First-principles data

hexagonal lanthanum oxide (P-3m1, #164), substitutional copper impurity at the lanthanum site (Cu_La), charge +1, spin 1/2, about C1 symmetry, nucleus: La with 7 O at 2.29 to 2.70 Å, 2.68 Å from the atom with the most spin by r2SCAN on HSE06 geometries (remark: a lower, rearranged state exists; the isotropic part lacks core polarization) → ¹³⁹La isotropic hyperfine coupling constant -7.05 MHz, ¹³⁹La dipolar hyperfine term A_dip (A∥ = A_iso + 2A_dip) 28.9 MHz